Simulation summary

Formula	Space group	System	Theory	Remark	Result	measured
FeTeSe	Pmn2$_1$	-	DFT (LDA)	doubtful: the gap is so narrow that the bands may be crossed or inverted	theoretical bandgap 0.09 eV	-
omeiite (OsAs2)	Pnnm	-	hybrid DFT (HSE06)	-	theoretical bandgap 1.26 eV	optical gap 0.9 eV (298 K, diffuse reflectance)
Ti-Nb-Au compound TiNbAu	P$\bar{3}$m1	-	hybrid DFT (HSE06)	-	near-Fermi-level density of states (DOS, window half-width ≈ 0.2 eV) 0.383 states/eV per atom	-
MgGeP$_2$O$_8$	C2/m	-	WC	doubtful: it includes the strain energy of another functional's geometry	formation energy from the elements -2.20 eV per atom	-
3R-TaS2	R3m	+2% biaxial strain in the (0001) plane	rVV10	-	near-Fermi-level density of states (DOS, window half-width ≈ 0.2 eV) 0.888 states/eV per atom; average band velocity magnitude at E$_F$ 2.272 10⁵ m/s; strain energy 12.02 meV atom⁻¹; average in-plane stress (tensile positive) 4.629 GPa	-
Li$_2$ClBr	P$\bar{4}$m2	at p = 1 GPa	BLYP+D3	-	theoretical smallest valence-to-conduction band gap at the same k-point 5.700 eV	-
Zr3Sn	P63/mmc	-	DFT-PBEsol	-	formation energy from the elements -0.42 eV per atom	-
MgCdTeS	Pm	[001], [010] shear strain component = +5.4%	DFT (r2SCAN)	-	minimum optical phonon frequency ω$_{min}$ at the Γ point (imaginary modes negative) 26.05 1/cm	-
CdSnPAs	I212121	-2% biaxial strain in the (100) plane	DFT-PBEsol	-	atomic volume 26.0 Å^3/atom	-
Na$_2$TlInBr$_4$ (sodium thallium indium bromide)	P2/m	uniaxial [100] strain of +3%, laterally clamped	hybrid DFT (HSE06)	-	minimum optical phonon frequency ω$_{min}$ at the Γ point (imaginary modes negative) 27.56 1/cm	-
LaCo2Sn2B	P4/mmm	-	PET-OMat-S (machine-learned potential)	-	minimum optical phonon frequency ω$_{min}$ at the Γ point (imaginary modes negative) 62.12 1/cm	-
Rb$_3$GaF$_6$ (rubidium gallium fluoride)	P$\bar{1}$	-	DFT (r2SCAN)	-	electron effective mass 0.50 mₑ	-
CaCd$_2$ZnS$_4$ (calcium cadmium zinc sulfide)	R3m	lattice fixed to that of CaCd$_2$ZnSe$_4$	hybrid DFT (HSE06)	-	theoretical bandgap 2.14 eV	-
OsFeP$_4$ (osmium iron phosphide)	P2/m	-	DFT (r2SCAN)	-	atomic volume 13.8 Å^3/atom	-
AlSiCN	P3m1	at p = 8 GPa	DFT (r2SCAN)	-	lattice parameter a 3.056 Å; unit-cell parameter c 4.957 Å; calculated density 3.359 g cm⁻³; mean nearest-neighbor separation 1.827 Å; d$_{min}$(Si–first shell) 1.792 Å; first-shell Si bond distance (max.) 1.849 Å	-
K4H4TeSSe2	Cm	-	optB88-vdW	-	formation energy from the elements -0.75 eV per atom	-